Calculated properties

Within r²SCAN ΔSCF on r²SCAN+rVV10 geometries, a surface Zn atom (bonded to 4 O, and to O of the adsorbate; 1.1 Å below the adsorbate-free surface's top heavy atom) beside the adsorbed product of the step OH* + H2O2 → OOH* + H2O on hydroxylated (0001) surface of wurtzite ZnO with 5.6 bridging OH groups per nm² (θ = 0.92 nm⁻²) (remark: the slab has an unscreened polarization field; the product may have lower forms) is found to have a final-state (screening) part of the Zn 2p3/2 shift (relative to the substrate's own line) of 0.35 eV.